{"compound": "Ca2ScOsO6", "space_group": "P21/c", "method": "r2SCAN", "calcium electric field gradient (Vzz) [×10²¹ V/m²]": -2.25, "asymmetry parameter η of the Ca EFG tensor": 0.05, "magnitude of CQ(Ca) [MHz]": 2.22, "max. NQR freq. (Ca) [MHz]": 0.475, "scandium electric field gradient (Vzz) [×10²¹ V/m²]": -0.71, "asymmetry parameter η of the Sc EFG tensor": 0.34}
{"compound": "hexagonal NbSe₂ (niobium diselenide)", "space_group": "P6̄m2", "expt.": "NbSe2 (P63/mmc): bulk modulus 41 GPa", "method": "r2SCAN+rVV10", "logarithmic volume derivative of the magnetic moment": 1.17, "bulk modulus (K) [GPa]": 26.2}